First-principles data

We ran transition-state theory on rev-vdW-DF2//r2SCAN+rVV10 on the reaction HfCp2Me2 → Hf(C5H5)2Me* + Me* (HfCp2Me2 = bis(cyclopentadienyl)dimethylhafnium) at a full inhibitor layer of bis(dimethylamino)dimethylsilane (bound by SiMe2(NMe2)2 → SiC4H12N* + C2H6N*; 1.3 per nm²) on clean W(110) surface (1.48 nm² cell, gas at 10 Pa) (remark: not checked against measurements; an unconfirmed saddle; the inhibitors move aside, over an unknown barrier; the product can fall back, so it assumes a further step that takes 1 s; with estimated vibrations) and found that its common logarithm of the net per-site reaction rate in s⁻¹ at 150 °C, competition from other reactions ignored is -25.7, its common logarithm of the net per-site reaction rate in s⁻¹ at 250 °C, competition from other reactions ignored is -23.9 and its common logarithm of the net per-site reaction rate in s⁻¹ at 350 °C, competition from other reactions ignored is -22.7.

When the reaction O-H* + Mo(NMe2)4 → O-Mo(NMe2)3* + HNMe2 (Mo(NMe2)4 = tetrakis(dimethylamido)molybdenum) on β-Si3N4(0001) with 6.0 OH/nm² and 6.0 NH/nm² (1.50 nm² cell, gas at 10 Pa) is calculated with transition-state theory on rev-vdW-DF2//r2SCAN+rVV10 (remark: this method missed its lab check on sticking probabilities; from a constrained structure, not a true saddle; the slab has a lower form; with estimated vibrations), the common logarithm of the net per-site reaction rate in s⁻¹ at 150 °C, competition from other reactions ignored is -2.4, the common logarithm of the net per-site reaction rate in s⁻¹ at 250 °C, competition from other reactions ignored is -2.7, the common logarithm of the net per-site reaction rate in s⁻¹ at 350 °C, competition from other reactions ignored is -2.9 and the common logarithm of the net per-site reaction rate in s⁻¹ at 450 °C, competition from other reactions ignored is -3.0.